First-principles data

cubic scandium(III) oxide (space group Ia3̄), Al_Sc defect, Sc site with 6 O ligands, mean bond length 2.12 Å, net spin moment 1 μB when the charge is +1 and 0 μB when it is 0, metastable geometry at charge 0 by r2SCAN meta-GGA (remark: this method missed its lab check) => E(+/0) - E_VBM 0.11 eV, donor ionization energy (+/0) 4.33 eV
amorphous SiO₂ bearing F, in a rearranged configuration, one impact of a neutral 25 eV Kr atom, incidence: normal, impact parameters: 0.56 Å (F, 1.4 Å deep) and 0.92 Å (Si, 2.3 Å deep), slab temperature: 0 K, depth origin: topmost host atom, positive downward by r2SCAN molecular dynamics (remark: the total energy wasn't well conserved; one trajectory, not a mean; a learned potential made the glass) => kinetic energy of the target slab 1.3 fs into the simulation 0.00 eV, kinetic energy of the target slab 9.8 fs into the simulation 0.00 eV, kinetic energy of the target slab 18.5 fs into the simulation 0.11 eV, kinetic energy of the target slab 28 fs into the simulation 3.78 eV, kinetic energy of the target slab 41.2 fs into the simulation 10.73 eV, kinetic energy of the target slab 57.6 fs into the simulation 10.77 eV
cyclo[C(CH₂CH₃)CH(O)CHCHCH]* + O* → cyclo[C(CHCH₃)CH(O)CHCHCH]* + OH* on Rh(100) by r2SCAN+rVV10//rev-vdW-DF2 (remark: not checked against measurements) => ΔrE for separately adsorbed species -0.16 eV
zincblende indium(III) phosphide (space group F4̄3m), V_P-S_P complex, lowest-energy structure on the migration pathway by r2SCAN meta-GGA (remark: the pair may not be bound; this method missed its lab check) => defect relaxation volume in charge state +2 at EF = E_VBM -3.6 Å³, charge-state +2 relaxation volume, Fermi level pinned to the conduction band edge 23.8 Å³
amorphous In-Ga-O with In:Ga = 1:5, O atom (bonded to 3 Ga; 2.20 Å from the defect) at an O vacancy (charge 0; the missing O was bonded to 1 In and 2 Ga; nearest metals Ga at 1.5 Å, In at 1.8 Å, Ga at 2.3 Å, Ga at 3.2 Å and Ga at 3.4 Å) by HSE06 on r2SCAN geometries (remark: such values missed their lab check; a learned potential made the glass) => ¹⁷O QCC (C_Q) 5.20 MHz
amorphous MgSiO3, reaction Mg-O + H2 → Mg-H + H-O of one molecule with one Mg-O bond, at one 1.91 Å bond picked for a low transition state, with the attacked Mg bonded to 5 O, and the leaving O to 1 Si and 2 Mg at angles of 88° and 170° to the bond, at the transition state by r2SCAN+rVV10 (remark: a learned potential made the glass; other bonds change too; the attacked bond doesn't fully break) => atoms-in-molecules (AIM) charge on the Mg undergoing attack 1.68 e, QTAIM charge of the leaving O atom -1.54 e, Bader charge of the molecule's attacking hydrogen -0.70 e, transferred-H Bader charge 0.64 e
amorphous indium gallium zinc oxide with an atomic ratio of In:Ga:Zn = 2:1:1, In atom (bonded to 5 O; to 6 O without the defect; 2.69 Å from the defect) at an O vacancy (charge +2; the missing O was bonded to 1 In, 2 Ga and 1 Zn; nearest metals Ga at 2.1 Å, Ga at 2.3 Å, In at 2.7 Å, Ga at 3.0 Å and Zn at 3.0 Å) by LAK on r2SCAN geometries (remark: such values missed their lab check, which had only other elements; a learned potential made the glass; includes a lasting rearrangement of the glass) => ¹¹⁵In quadrupolar coupling constant C_Q 262 MHz
hafnium monocarbide (space group Fm3̄m), Pt diffusion via vacancies, occupying the C lattice site, associated with a missing C atom by RPBE on r2SCAN geometries (remark: not checked against measurements; activation energies built on it missed their lab check) => 3D migration barrier 3.69 eV, highest transition-state energy among the impurity hops, referenced to the ground-state impurity–vacancy complex 1.93 eV
F occupying the oxygen site in amorphous 1:3:6 In-Ga-Zn oxide, in place of an O atom that was bonded to four Zn atoms at 1.97, 1.97, 1.98 and 2.07 Å by HSE06 hybrid DFT (remark: a learned potential made the glass; not checked against measurements; one site in one model) => Fermi level, counted upwards from the conduction band minimum, at which the ion takes two electrons and parts into a neutral O vacancy and a distant ion (charge +1) 0.52 eV
zinc blende AlN co-doped with 4.17% Zn and 4.17% Sn on the cation sites, unstressed, disorder represented by a single Al₄₄Zn₂Sn₂N₄₈ quasirandom cell by r2SCAN+rVV10 (remark: not checked against measurements) => cell length a 4.397 angstrom
diamond cubic silicon (space group Fd3̄m), Niᵢ-In_Si complex, charge 0, spin 1/2, about Cs symmetry, nucleus: Si with 4 Si at 2.34 to 2.36 Å, 4.51 Å from the atom with the most spin, mean of 2 alike by PBEsol on HSE06 geometries => local spin population from Voronoi analysis 0.022 electrons
the reaction RuOF4* → RuF4* + O* on Ru(0001) precovered with 23.6 B per nm², 1.02 nm² cell by rev-vdW-DF2 (remark: this method missed its lab check on clean surfaces' barriers; the layer has a lower arrangement that the search missed; the surface itself rearranges; the layer rearranges into a higher form than its reference, and a lower one may exist; the search may have missed a lower arrangement of the layer; it binds differently on the clean surface; further bonds break past the saddle) => change in apparent activation energy relative to the clean surface, both measured from the gas phase 0.06 eV